[HISS] wurtzite ZnO, vanadium-on-zinc substitution, spin-polarized, total moment 0 μB at charge state +3 and 1 μB at charge state +2 (remark: from an extrapolated curve; such barriers missed their lab check, and real ones can be far lower): classical capture barrier from the configuration-coordinate curves (electron capture at charge +3) = 0.38 eV
[r²SCAN] 4H-SiC, vanadium-on-silicon substitution complexed with a chlorine-on-carbon substitution, in the hh configuration (C on h, Si on h), M = 2 μB (q = 0) and 3 μB (q = -1), metastable structure at q = 0 (remark: the spin is unsure; depends on the cell's size; such barriers missed their lab check, and real ones can be far lower): classical capture barrier from the configuration-coordinate curves (electron capture at charge 0) = 0.01 eV, Marcus capture barrier (electron capture at charge 0) = 0.01 eV
[DD-r²SCAN] anatase TiO2 (I41/amd), Co on Ti's site, net spin 2 μB at charge +1 and 1 μB at charge 0 (remark: the same atoms are lower as another defect; a lower electronic state was found; the carrier changes its orbital on the way; from an extrapolated curve; such barriers missed their lab check, and real ones can be far lower): classical capture barrier from the configuration-coordinate curves (electron capture at charge +1) = 0.69 eV
[HISS] bixbyite In2O3 (Ia-3), Ag on In's site, on the In site with 6 O neighbours at a mean 2.18 Å, net spin 1 μB at charge +1 and 0 μB at charge 0, in a metastable form at charge 0 (remark: such barriers missed their lab check, and real ones can be far lower): classical capture barrier from the configuration-coordinate curves (electron capture at charge +1) = 0.35 eV, Marcus capture barrier (electron capture at charge +1) = 0.46 eV
[HISS] α-Al2O3 (R-3c), Be on Al's site, net spin 2 μB at charge +1 and 1 μB at charge 0 (remark: such barriers missed their lab check, and real ones can be far lower): classical capture barrier from the configuration-coordinate curves (hole capture at charge 0) = 0.01 eV, Marcus capture barrier (hole capture at charge 0) = 0.01 eV
[HSE06] beta-Ga2O3, gold-on-gallium substitution (AuGa), on Ga bonded to 6 O at 2.00 Å on average, magnetization 0 μB per cell at charge +2 and 1 μB per cell at charge +1 (remark: the host also self-traps holes; such barriers missed their lab check, and real ones can be far lower): classical capture barrier from the configuration-coordinate curves (hole capture at charge +1) = 0.00 eV, Marcus capture barrier (hole capture at charge +1) = 0.00 eV
[DD-r²SCAN] HfZrO4 (Pc), interstitial N, net spin 1 μB at charge +4 and 0 μB at charge +3, in a metastable form at charge +3 (remark: one charge is never the lowest (negative U); an unsure charge correction; the host also self-traps holes; from an extrapolated curve; such barriers missed their lab check, and real ones can be far lower): classical capture barrier from the configuration-coordinate curves (hole capture at charge +3) = 0.10 eV, Marcus capture barrier (hole capture at charge +3) = 0.11 eV
[HISS] monoclinic ZrO2 (P21/c), Au on Zr's site, net spin 1 μB at charge 0 and 0 μB at charge -1 (remark: one charge is never the lowest (negative U); the host also self-traps holes; from an extrapolated curve; such barriers missed their lab check, and real ones can be far lower): classical capture barrier from the configuration-coordinate curves (hole capture at charge -1) = 0.01 eV
[r²SCAN] beta-Si3N4 (P63/m), phosphorus–germanium complex (PSi–GeSi), M_tot = 0 μ_B at q = -1, M_tot = 1 μ_B at q = -2, metastable state at q = -2 (remark: it has rearranged away from the named sites; one charge is never the lowest (negative U); such barriers missed their lab check, and real ones can be far lower): classical capture barrier from the configuration-coordinate curves (electron capture at charge -1) = 0.20 eV
[DD-r²SCAN] wurtzite AlN (P63mc), iridium-on-aluminum substitution (IrAl), spin-polarized, total moment 2 μB at charge state 0 and 3 μB at charge state -1 (remark: such barriers missed their lab check, and real ones can be far lower): classical capture barrier from the configuration-coordinate curves (electron capture at charge 0) = 1.07 eV, Marcus capture barrier (electron capture at charge 0) = 1.15 eV, Marcus capture barrier (hole capture at charge -1) = 1.69 eV
[HSE06] HfSiO4 (I41/amd), antimony-on-hafnium substitution (SbHf), spin-polarized, total moment 1 μB at charge state -4 and 0 μB at charge state -5 (remark: one charge is never the lowest (negative U); it has rearranged away from the named sites; an unsure charge correction; such barriers missed their lab check, and real ones can be far lower): classical capture barrier from the configuration-coordinate curves (electron capture at charge -4) = 0.05 eV, Marcus capture barrier (electron capture at charge -4) = 0.05 eV
[r²SCAN] m-HfO2, vacancy–nitrogen complex (VO–NO), 3-fold Hf-coordinated O site (mean distance 2.08 Å) and 3-fold Hf-coordinated O site (mean distance 2.08 Å), total magnetic moment 1 μB for q = +2 and 0 μB for q = +1, metastable configuration for q = +1 (remark: one charge is never the lowest (negative U); such barriers missed their lab check, and real ones can be far lower): classical capture barrier from the configuration-coordinate curves (electron capture at charge +2) = 1.30 eV, Marcus capture barrier (electron capture at charge +2) = 1.28 eV
[HISS] zinc-blende GaAs (F-43m), Be on Ga's site next to a vacancy of As, net spin 0 μB at charge +2 and 1 μB at charge +1 (remark: one charge is never the lowest (negative U); such barriers missed their lab check, and real ones can be far lower): classical capture barrier from the configuration-coordinate curves (hole capture at charge +1) = 0.03 eV, Marcus capture barrier (hole capture at charge +1) = 0.07 eV
[HSE06] wurtzite GaN, sulfur–oxygen complex (SN–ON), spin-polarized, total moment 1 μB at charge state +1 and 0 μB at charge state 0 (remark: one charge is never the lowest (negative U); the pair isn't bound at some charges; one vibration describes it poorly; such barriers missed their lab check, and real ones can be far lower): classical capture barrier from the configuration-coordinate curves (electron capture at charge +1) = 0.19 eV, classical capture barrier from the configuration-coordinate curves (hole capture at charge 0) = 0.97 eV
[DD-r²SCAN] diamond cubic Si (Fd-3m), silicon–arsenic complex (Si_i–As_Si), M_tot = 1 μ_B at q = +2, M_tot = 0 μ_B at q = +1, metastable state at q = +1 (remark: one charge is never the lowest (negative U); it has rearranged away from the named sites; the pair isn't bound at some charges; from an extrapolated curve; such barriers missed their lab check, and real ones can be far lower): classical capture barrier from the configuration-coordinate curves (hole capture at charge +1) = 0.00 eV
[DD-r²SCAN] ZnGaInO4 (P2/m), vacancy–tin complex (VZn–SnGa), ordered cation arrangement, net magnetization 1 μB (q = +2), 0 μB (q = +1) (remark: one charge is never the lowest (negative U); from an extrapolated curve; such barriers missed their lab check, and real ones can be far lower): classical capture barrier from the configuration-coordinate curves (hole capture at charge +1) = 0.01 eV